Simulation summary

With r2SCAN+rVV10, we obtain for BiAlMnSc2 [P2_1, #4] a maximum local magnetic moment of 3.52 μ_B, a magnetization of 0.00 T and a Fermi-level spin polarization magnitude of 0.00 %.

With r2SCAN meta-GGA, we obtain for Th3Pt4Sb4 [P-43m] a magnetic moment per atom of 0.00 μ_B/atom.